orthorhombic lanthanum(III) fluoride (LaF3) (space group Pmmn, orthorhombic) / HSE06 (remark: doubtful) / hole eff. mass (directional harmonic avg.): 2.024 m_e
CuMoO4 (space group C2/c) / vdW-DF (remark: doubtful: it includes the strain energy of another functional's geometry) / formation energy from the elements: -1.7 eV/atom; vs experiment: CuMoO4 (P-1): formation enthalpy -225 kcal/mol (298 K)